Q: What does HSE06 give for a substitutional mercury impurity at the zinc site (Hg_{Zn}) (site 2 of 3) in As3CdCsZn3 in Pmm2, #25 (substitution level 1/12)?
A: The computed largest gap near EF is 0.573 eV and the computed electronic gap between occupied and empty levels is 0.573 eV.